Computed values

Crystal; Case; Method; Remark; Segregation energy ΔE_seg from a bulk Ru substitutional site (negative if bound) [eV]
V solute at the (11-21)[1-100] symmetrical tilt grain boundary in hcp Ru; substituting for Ru 3.2 Å from the boundary plane, one solute atom per 0.84 nm²; DFT (r2SCAN); this method missed its lab check; -0.09
S-segregated Ru(0001)/α-quartz SiO2(0001) coincidence interface, O-terminated; substituting on the most compressed Ru site, one solute atom per 0.82 nm², matched at 13:4 surface cells, rotated by 13.9°, SiO2 strained by -0.9% and -0.9%; DFT (r2SCAN); "not checked against measurements; an idealized interface, with no sites tried inside the SiO2"; -1.31